Simulation summary

With r2SCAN+rVV10, we obtain for BaF2 (111)/Pd (111) (remark: this method missed its lab check) a static dielectric constant ε⊥ of the film perpendicular to its plane of 7.40.
Calculations on Ni3P (110)/LiH (100) with r2SCAN+rVV10 yield a closest atomic contact across the interface of 1.59 Å and an interface dipole barrier of 2.31 eV.
With DFT-r2SCAN, we obtain for a Nb3Te contact to AlN (0001) an interfacial energy of 2.24 J/m2.
Calculations on hexagonal C (0001)/InSe (0001) [P-6m2] with r2SCAN+rVV10 (remark: this method failed a lab check: work of separation) yield a work of separation (WoS) of 0.28 J/m2.
With r2SCAN+rVV10 with HSE06 band edges, we obtain for Fm-3m Ni(100) on R-3m B6O(01-12) (remark: this method failed a lab check: a barrier's change between two metals on one substrate) a Schottky barrier to the conduction band of 1.43 eV and a Schottky barrier to the valence band of 1.37 eV.
With DFT-r2SCAN, we obtain for a Zr2Pd contact to GaAs (100) an interfacial energy of -0.66 J/m2.
With r2SCAN+rVV10, we obtain for Fm-3m BaSe(100) on I4/mmm SnF4(001) a work of separation (WoS) of 0.38 J/m2, a closest atomic contact across the interface of 2.67 Å and an interface dipole barrier of -2.46 eV.
Calculations on a crystalline MoW/amorphous Al2O3 gate stack, with 4.5 interfacial O atoms per nm² with DFT-r2SCAN (remark: a learned potential made the glass; this method failed its lab check) yield a gate electrode EWF of 4.471 eV.
Calculations on an AlAs0.5P0.5/GaAs0.875P0.125 heterostructure on a (001) GaAs0.6875P0.3125 substrate with HSE06+SOC yield a ΔEc (GaAs0.875P0.125 relative to AlAs0.5P0.5) of 0.272 eV, a ΔEv (AlAs0.5P0.5 relative to GaAs0.875P0.125) of -0.801 eV, a calculated bandgap of AlAs0.5P0.5 of 2.031 eV and a calculated bandgap of GaAs0.875P0.125 of 1.502 eV.
Calculations on Fm-3m LaMg3(111) on Fm-3m RaF2(111) with r2SCAN+rVV10 yield a closest atomic contact across the interface of 2.39 Å and an interface dipole barrier of 0.96 eV.
Calculations on Ga substituting for Ge at the NiGe(010)/Ge(001) interface (1.55×10¹⁴ per cm²) with DFT-r2SCAN (remark: the Fermi level reaches a band edge; an idealized interface; this method failed its lab check) yield an electron barrier height of 0.36 eV and a hole Schottky barrier height of 0.00 eV.
With r2SCAN+rVV10 with HSE06 band edges, we obtain for a film of HfS2 (0001) on Ge (111) a ΔEv (HfS2 relative to Ge) of -0.90 eV and a ΔEc (HfS2 relative to Ge) of 0.27 eV.
With r2SCAN+rVV10, we obtain for Ru (0001) on N-terminated Ta2N (11−21) an interface spacing of 1.54 Å.
With r2SCAN with HSE06 band edges, we obtain for an YNi3 contact to 6H-SiC (0001) (remark: this method failed its lab check) a Schottky barrier to the conduction band of 1.36 eV and a Schottky barrier to the valence band of 1.55 eV.
Calculations on TiTe2 (0001)/AuSn4 (001) with r2SCAN+rVV10 yield a work of separation (WoS) of 0.53 J/m2, a closest atomic contact across the interface of 2.97 Å and a contact potential Vc of 0.76 eV.
Calculations on Mg (0001) on Pb-terminated PbTiO3 (100) with r2SCAN+rVV10 (remark: this method failed its lab check) yield an interfacial cleavage energy of 0.74 J/m2, a W_adh (upper limit 2 × metal surface energy) of 0.74 J/m2 and a θc of 83 °.
Calculations on a film of CuAlSe2 (101) on Er2O2Se (0001) with r2SCAN+rVV10 with HSE06 band edges (remark: 4f levels left out) yield a ΔEv (CuAlSe2 relative to Er2O2Se) of 0.16 eV and a ΔEc (CuAlSe2 relative to Er2O2Se) of -0.51 eV.
Calculations on a PdTa/amorphous HfO2 gate stack with DFT-r2SCAN (remark: a learned potential made the glass; this method failed a lab check: effective work function on HfO₂) yield a gate electrode EWF of 4.035 eV.
Calculations on Ag (001) on BeO (11−20) with r2SCAN+rVV10 yield an interface spacing of 2.66 Å.
With a dielectric-dependent hybrid+SOC, we obtain for a K0.5Ag0.5NbO3/KTaO3 heterostructure on a (001) SrTiO3 substrate a ΔEv (K0.5Ag0.5NbO3 relative to KTaO3) of 0.698 eV, a calculated bandgap of K0.5Ag0.5NbO3 of 2.588 eV and a calculated bandgap of KTaO3 of 3.854 eV.
Calculations on TiAl3 (101)/Rb2SnCl6 (111) with r2SCAN+rVV10 (remark: this method failed a lab check: work of separation) yield a work of separation (WoS) of 1.37 J/m2.
Calculations on ZrGe on AlGaSb2(001) with r2SCAN with HSE06 band edges (remark: this method failed its lab check) yield a Schottky barrier to the conduction band of 0.44 eV and a Schottky barrier to the valence band of 0.41 eV.
Calculations on Fm-3m Ar(100) on Pnna GeAsSe(001) with r2SCAN+rVV10 with HSE06 band edges yield a ΔEv (Ar relative to GeAsSe) of -4.95 eV and a ΔEc (Ar relative to GeAsSe) of 3.19 eV.
Calculations on Au (111)/HfS2 (0001) with r2SCAN+rVV10 (remark: this method failed a lab check: work of separation) yield a work of separation (WoS) of 0.51 J/m2.